We ran r2SCAN+rVV10 on KAsP2S6 [P21] and found that its lowest optical vibration at Γ is 50 cm⁻¹, its highest vibration at Γ, with the longitudinal shift is 689 cm⁻¹ and its mean frequency of the polar vibrations is 96 cm⁻¹.
When LiBr3·2H2O [P2/m] is calculated with r2SCAN+rVV10, the lowest optical vibration at Γ is -46 cm⁻¹ and the highest vibration at Γ, with the longitudinal shift is 3727 cm⁻¹.
When defect chalcopyrite CdIn2Te4 [I-4] is calculated with r2SCAN+rVV10, the lowest optical vibration at Γ is 46 cm⁻¹ and the highest vibration at Γ, with the longitudinal shift is 185 cm⁻¹.
When MgAl2Te4 [Fd-3m] is calculated with r2SCAN+rVV10, the lowest optical vibration at Γ is 60 cm⁻¹ and the highest vibration at Γ, with the longitudinal shift is 318 cm⁻¹.
When CsCuBr2 [I-4m2] is calculated with r2SCAN+rVV10, the lowest optical vibration at Γ is 61 cm⁻¹ and the highest vibration at Γ, with the longitudinal shift is 173 cm⁻¹.
We ran r2SCAN+rVV10 on paraelectric SbSI and found that its lowest optical vibration at Γ is 25 cm⁻¹, its highest vibration at Γ, with the longitudinal shift is 331 cm⁻¹ and its mean frequency of the polar vibrations is 31 cm⁻¹.
When phenakite-type Be2GeO4 is calculated with r2SCAN+rVV10, the lowest optical vibration at Γ is 125 cm⁻¹ and the highest vibration at Γ, with the longitudinal shift is 1014 cm⁻¹.
When MgTiRhGa [F-43m] is calculated with r2SCAN+rVV10, the lowest optical vibration at Γ is 171 cm⁻¹ and the highest vibration at Γ, with the longitudinal shift is 346 cm⁻¹.
We ran r2SCAN+rVV10 on Ba2YTaO6 [Fm-3m] and found that its lowest optical vibration at Γ is -78 cm⁻¹ and its highest vibration at Γ, with the longitudinal shift is 835 cm⁻¹.
When K2O2 [Cmce] is calculated with r2SCAN+rVV10, the lowest optical vibration at Γ is 94 cm⁻¹ and the highest vibration at Γ, with the longitudinal shift is 845 cm⁻¹.
We ran r2SCAN+rVV10 on LiBeSb [Pnma] and found that its lowest optical vibration at Γ is 53 cm⁻¹ and its highest vibration at Γ, with the longitudinal shift is 459 cm⁻¹.
We ran r2SCAN+rVV10 on Pt2SeS3 [R-3m] and found that its lowest optical vibration at Γ is 95 cm⁻¹ and its highest vibration at Γ, with the longitudinal shift is 346 cm⁻¹.
When NaBeF3 [P212121] is calculated with r2SCAN+rVV10, the lowest optical vibration at Γ is 47 cm⁻¹ and the highest vibration at Γ, with the longitudinal shift is 1062 cm⁻¹.
When 6H-PbI2 is calculated with r2SCAN+rVV10, the lowest optical vibration at Γ is 13 cm⁻¹, the highest vibration at Γ, with the longitudinal shift is 127 cm⁻¹ and the least principal static permittivity is 5.64.
When MgI3(SCN) [Pmn21] is calculated with r2SCAN+rVV10, the lowest optical vibration at Γ is 12 cm⁻¹ and the highest vibration at Γ, with the longitudinal shift is 2238 cm⁻¹.
When K3Cu3P2 [R-3m] is calculated with r2SCAN+rVV10, the lowest optical vibration at Γ is 85 cm⁻¹ and the highest vibration at Γ, with the longitudinal shift is 389 cm⁻¹.
We ran r2SCAN+rVV10 on NaTlCl3 [R3] and found that its lowest optical vibration at Γ is 41 cm⁻¹, its highest vibration at Γ, with the longitudinal shift is 268 cm⁻¹ and its polar coupling factor 1/ε∞ − 1/ε0 is 0.189.
When CsZnScS3 [Cmcm] is calculated with r2SCAN+rVV10, the lowest optical vibration at Γ is 47 cm⁻¹ and the highest vibration at Γ, with the longitudinal shift is 367 cm⁻¹.
When Mg3In [Fm-3m] is calculated with r²SCAN, the lowest optical vibration at Γ is 123 cm⁻¹ and the highest vibration at Γ, without the longitudinal shift is 235 cm⁻¹.
When HfSeS [P3m1] is calculated with r2SCAN+rVV10, the lowest optical vibration at Γ is 116 cm⁻¹, the highest vibration at Γ, with the longitudinal shift is 316 cm⁻¹ and the mean frequency of the polar vibrations is 122 cm⁻¹.
When Bi2TeSeS [R3m] is calculated with r2SCAN+rVV10, the lowest optical vibration at Γ is 38 cm⁻¹, the highest vibration at Γ, with the longitudinal shift is 232 cm⁻¹ and the mean frequency of the polar vibrations is 75 cm⁻¹.
When Sn3S2Br2 [C2/m] is calculated with r2SCAN+rVV10, the lowest optical vibration at Γ is 40 cm⁻¹, the highest vibration at Γ, with the longitudinal shift is 278 cm⁻¹ and the mean frequency of the polar vibrations is 63 cm⁻¹.
We ran r2SCAN+rVV10 on ordered Sn0.5Ge0.5Se [Pmc21] and found that its lowest optical vibration at Γ is 35 cm⁻¹ and its highest vibration at Γ, with the longitudinal shift is 222 cm⁻¹.
When Sr(ClO2)2 [C2/m] is calculated with r2SCAN+rVV10, the lowest optical vibration at Γ is 69 cm⁻¹ and the highest vibration at Γ, with the longitudinal shift is 902 cm⁻¹.
We ran r2SCAN+rVV10 on BiSeI [Pmmn] and found that its lowest optical vibration at Γ is 15 cm⁻¹ and its highest vibration at Γ, with the longitudinal shift is 164 cm⁻¹.
When Rb2WS4 [Pnma] is calculated with r2SCAN+rVV10, the lowest optical vibration at Γ is 25 cm⁻¹ and the highest vibration at Γ, with the longitudinal shift is 499 cm⁻¹.
We ran r2SCAN+rVV10 on Na2LiPS4 [I-42m] and found that its lowest optical vibration at Γ is 77 cm⁻¹, its highest vibration at Γ, with the longitudinal shift is 567 cm⁻¹ and its mean frequency of the polar vibrations is 101 cm⁻¹.
We ran r2SCAN+rVV10 on LaAgCdAs2 [P3m1] and found that its lowest optical vibration at Γ is 59 cm⁻¹ and its highest vibration at Γ, with the longitudinal shift is 201 cm⁻¹.
When tetragonal PbTiO3 is calculated with r2SCAN+rVV10, the lowest optical vibration at Γ is 92 cm⁻¹ and the highest vibration at Γ, with the longitudinal shift is 815 cm⁻¹.
We ran r2SCAN+rVV10 on LiO2 [C2/m] and found that its lowest optical vibration at Γ is 115 cm⁻¹ and its highest vibration at Γ, with the longitudinal shift is 1173 cm⁻¹.
We ran r2SCAN+rVV10 on K2Li2Be3F10 [Fdd2] and found that its lowest optical vibration at Γ is 68 cm⁻¹.
We ran GGA-PBEsol on Ca2IrH6 [Fm-3m] and found that its lowest optical vibration at Γ is 165 cm⁻¹, its highest vibration at Γ, without the longitudinal shift is 1790 cm⁻¹ and its frequency of H in step with its own copies is 1133 cm⁻¹.